Computed values

formula & space group & system & method & remark & result & experiment \\
\hline
GaInO4Zn & R3m, #160 & - & PBEsol on HSE06 bands + spin-orbit coupling & - & electron mobility averaged over all directions at room temperature 331.4 cm² V⁻¹ s⁻¹; basal-plane electron mobility at room temperature 350.3 cm² V⁻¹ s⁻¹; c-axis electron mobility at room temperature 293.6 cm² V⁻¹ s⁻¹ & GaInO4Zn (amorphous): electron mobility = 2.5 cm²/(V s) (Hall mobility, low-quality film (low laser fluence), as deposited, 3-5e19 carriers per cm3), electron mobility = 10 cm²/(V s) (Hall mobility, low-quality film (low laser fluence), annealed at 400 C) \\
zinc-blende BeTe & - & +1% isotropic strain within the (111) plane & PBEsol on HSE06 bands + spin-orbit coupling & - & electron mobility averaged over all directions at room temperature 336.4 cm² V⁻¹ s⁻¹; average electron mobility μe parallel to the strain plane at room temperature 351.2 cm² V⁻¹ s⁻¹; out-of-plane electron mobility at room temperature under in-plane strain 306.8 cm² V⁻¹ s⁻¹; one-third of the trace of the hole mobility tensor at room temperature 565.1 cm² V⁻¹ s⁻¹; hole mobility at room temperature averaged over directions in the strained plane 393.7 cm² V⁻¹ s⁻¹; hole mobility μ⊥ at room temperature (perpendicular to the strain plane) 908.0 cm² V⁻¹ s⁻¹ & unstrained BeTe (zincblende, F-43m): hole mobility = 20 cm²/(V s) (298 K) \\
Al2As3Ga & I-4m2, #119 & -1% [001] uniaxial strain & PBEsol on HSE06 bands + spin-orbit coupling & - & electron mobility averaged over all directions at room temperature 440.4 cm² V⁻¹ s⁻¹; μn (∥ stress, 300 K) 210.4 cm² V⁻¹ s⁻¹; electron mobility μe at room temperature averaged over directions normal to the stress axis 555.4 cm² V⁻¹ s⁻¹; one-third of the trace of the hole mobility tensor at room temperature 284.1 cm² V⁻¹ s⁻¹; hole mobility along the stress direction at room temperature 332.5 cm² V⁻¹ s⁻¹; average hole mobility perpendicular to the stress at room temperature 259.9 cm² V⁻¹ s⁻¹ & - \\
AlN3Sc2 & P-3m1, #164 & -1.5% isotropic strain within the (0001) plane & PBEsol on HSE06 bands + spin-orbit coupling & - & electron mobility averaged over all directions at room temperature 737.7 cm² V⁻¹ s⁻¹; average electron mobility μe parallel to the strain plane at room temperature 752.3 cm² V⁻¹ s⁻¹; out-of-plane electron mobility at room temperature under in-plane strain 708.4 cm² V⁻¹ s⁻¹; one-third of the trace of the hole mobility tensor at room temperature 416.0 cm² V⁻¹ s⁻¹; hole mobility at room temperature averaged over directions in the strained plane 282.7 cm² V⁻¹ s⁻¹; hole mobility μ⊥ at room temperature (perpendicular to the strain plane) 682.6 cm² V⁻¹ s⁻¹ & - \\
chalcopyrite MgP2Si & I-42d, #122 & - & PBEsol on HSE06 bands + spin-orbit coupling & - & electron mobility averaged over all directions at room temperature 496.9 cm² V⁻¹ s⁻¹; basal-plane electron mobility at room temperature 530.4 cm² V⁻¹ s⁻¹; c-axis electron mobility at room temperature 429.7 cm² V⁻¹ s⁻¹; μn (∥ stress, 300 K) 429.7 cm² V⁻¹ s⁻¹; electron mobility μe at room temperature averaged over directions normal to the stress axis 530.4 cm² V⁻¹ s⁻¹; one-third of the trace of the hole mobility tensor at room temperature 261.2 cm² V⁻¹ s⁻¹ & - \\
BaLiP2Sc & I-4m2, #119 & - & PBEsol on HSE06 bands + spin-orbit coupling & - & electron mobility averaged over all directions at room temperature 68.70 cm² V⁻¹ s⁻¹; basal-plane electron mobility at room temperature 57.15 cm² V⁻¹ s⁻¹; c-axis electron mobility at room temperature 91.82 cm² V⁻¹ s⁻¹; one-third of the trace of the hole mobility tensor at room temperature 27.20 cm² V⁻¹ s⁻¹; basal-plane μp at room temperature 21.94 cm² V⁻¹ s⁻¹; hole mobility parallel to c at room temperature 37.73 cm² V⁻¹ s⁻¹ & - \\
BeZnSe2 & I-42d & - & PBEsol on HSE06 bands + spin-orbit coupling & - & electron mobility averaged over all directions at room temperature 251.4 cm² V⁻¹ s⁻¹; basal-plane electron mobility at room temperature 282.4 cm² V⁻¹ s⁻¹; c-axis electron mobility at room temperature 189.4 cm² V⁻¹ s⁻¹; one-third of the trace of the hole mobility tensor at room temperature 84.89 cm² V⁻¹ s⁻¹; basal-plane μp at room temperature 84.19 cm² V⁻¹ s⁻¹; hole mobility parallel to c at room temperature 86.27 cm² V⁻¹ s⁻¹ & - \\
zinc-blende AlN & - & - & PBEsol on HSE06 bands + spin-orbit coupling & - & electron mobility averaged over all directions at room temperature 629.6 cm² V⁻¹ s⁻¹; one-third of the trace of the hole mobility tensor at room temperature 27.20 cm² V⁻¹ s⁻¹ & AlN (P63mc): electron mobility = 426 cm²/(V s); AlN (wurtzite, P63mc): hole mobility = 14 cm²/(V s) (highest value) \\
Si7Sn & P-4m2, #115 & - & PBEsol on HSE06 bands + spin-orbit coupling & doubtful & electron mobility averaged over all directions at room temperature 753.9 cm² V⁻¹ s⁻¹; basal-plane electron mobility at room temperature 1087 cm² V⁻¹ s⁻¹; c-axis electron mobility at room temperature 87.70 cm² V⁻¹ s⁻¹; average electron mobility μe parallel to the strain plane at room temperature 1087 cm² V⁻¹ s⁻¹; out-of-plane electron mobility at room temperature under in-plane strain 87.70 cm² V⁻¹ s⁻¹; one-third of the trace of the hole mobility tensor at room temperature 2588 cm² V⁻¹ s⁻¹ & - \\
CdSeTeZn & R3m, #160 & +1.6% isotropic strain within the (10-10) plane & PBEsol on HSE06 bands + spin-orbit coupling & - & electron mobility averaged over all directions at room temperature 842.5 cm² V⁻¹ s⁻¹; average electron mobility μe parallel to the strain plane at room temperature 846.8 cm² V⁻¹ s⁻¹; out-of-plane electron mobility at room temperature under in-plane strain 833.7 cm² V⁻¹ s⁻¹; one-third of the trace of the hole mobility tensor at room temperature 133.4 cm² V⁻¹ s⁻¹; hole mobility at room temperature averaged over directions in the strained plane 88.74 cm² V⁻¹ s⁻¹; hole mobility μ⊥ at room temperature (perpendicular to the strain plane) 222.8 cm² V⁻¹ s⁻¹ & - \\
InAlN2 & Pmn21 & -1.6% uniaxial strain along [010] & PBEsol on HSE06 bands + spin-orbit coupling & - & electron mobility averaged over all directions at room temperature 678.5 cm² V⁻¹ s⁻¹; μn (∥ stress, 300 K) 785.9 cm² V⁻¹ s⁻¹; electron mobility μe at room temperature averaged over directions normal to the stress axis 624.9 cm² V⁻¹ s⁻¹; one-third of the trace of the hole mobility tensor at room temperature 46.40 cm² V⁻¹ s⁻¹; hole mobility along the stress direction at room temperature 12.99 cm² V⁻¹ s⁻¹; average hole mobility perpendicular to the stress at room temperature 63.11 cm² V⁻¹ s⁻¹ & - \\
AlAs2Ga2P & P3m1, #156 & at a pressure of 8 GPa & PBEsol on HSE06 bands + spin-orbit coupling & - & electron mobility averaged over all directions at room temperature 376.7 cm² V⁻¹ s⁻¹; basal-plane electron mobility at room temperature 390.3 cm² V⁻¹ s⁻¹; c-axis electron mobility at room temperature 349.5 cm² V⁻¹ s⁻¹; one-third of the trace of the hole mobility tensor at room temperature 640.1 cm² V⁻¹ s⁻¹; basal-plane μp at room temperature 869.9 cm² V⁻¹ s⁻¹; hole mobility parallel to c at room temperature 180.7 cm² V⁻¹ s⁻¹ & - \\
SSeSr2 & P4/mmm, #123 & -1.5% isotropic strain within the (110) plane & PBEsol on HSE06 bands + spin-orbit coupling & - & electron mobility averaged over all directions at room temperature 52.62 cm² V⁻¹ s⁻¹; average electron mobility μe parallel to the strain plane at room temperature 51.59 cm² V⁻¹ s⁻¹; out-of-plane electron mobility at room temperature under in-plane strain 54.68 cm² V⁻¹ s⁻¹ & - \\
Ca2NaOSb & P4/mmm, #123 & - & PBEsol on HSE06 bands + spin-orbit coupling & - & electron mobility averaged over all directions at room temperature 194.5 cm² V⁻¹ s⁻¹; basal-plane electron mobility at room temperature 124.2 cm² V⁻¹ s⁻¹; c-axis electron mobility at room temperature 335.2 cm² V⁻¹ s⁻¹; one-third of the trace of the hole mobility tensor at room temperature 154.9 cm² V⁻¹ s⁻¹; basal-plane μp at room temperature 94.42 cm² V⁻¹ s⁻¹; hole mobility parallel to c at room temperature 276.0 cm² V⁻¹ s⁻¹ & - \\
Ca3S4Sr & Cmmm, #65 & - & PBEsol on HSE06 bands + spin-orbit coupling & - & electron mobility averaged over all directions at room temperature 62.03 cm² V⁻¹ s⁻¹ & - \\
SSeZn2 & P3m1, #156 & - & PBEsol on HSE06 bands + spin-orbit coupling & - & electron mobility averaged over all directions at room temperature 473.2 cm² V⁻¹ s⁻¹; basal-plane electron mobility at room temperature 461.8 cm² V⁻¹ s⁻¹; c-axis electron mobility at room temperature 496.0 cm² V⁻¹ s⁻¹; μn (∥ stress, 300 K) 496.0 cm² V⁻¹ s⁻¹; electron mobility μe at room temperature averaged over directions normal to the stress axis 461.8 cm² V⁻¹ s⁻¹; one-third of the trace of the hole mobility tensor at room temperature 69.66 cm² V⁻¹ s⁻¹ & - \\